Formula & Space group & Method & Result \\
\hline
TlPuO5As & C2/c & DFT (r2SCAN) & m_e*[001] 1.5 mₑ \\
Sr9As4S15 & R3m & r²SCAN+rVV10 & electron effective mass in the ab plane 1.2 mₑ; m_e*[001] 0.76 mₑ \\
Na2TlCl3 & Pmc21 & r²SCAN+rVV10 & electron effective mass along a 0.36 mₑ; m_e*[001] 1.2 mₑ; electron mass parallel to the b-axis 3.2 mₑ \\
Bi2AlBaLi & I-4m2 & r²SCAN+rVV10 & electron effective mass in the ab plane 0.24 mₑ; m_e*[001] 0.78 mₑ \\